Simulation summary

MgGa2Ge (P4/mmm) / PBEsol / average DOS within approximately ±0.2 eV of the Fermi level: 0.424 states/eV per atom / shear modulus (VRH average): 10.05 GPa / E_Hill: 28.56 GPa / second-order elastic constant C11: 68.50 GPa / second-order elastic constant C12: 52.79 GPa / second-order elastic constant C13: 57.92 GPa
Cs3SeO4H (P-43m) / PBEsol+D3 / calculated Eg (direct): 1.380 eV